Calculated properties

Y₂Te₂Se, two-dimensional crystal, two layers, turned 180°, Te over Te; DFT (LDA); electron affinity χ 5.30 eV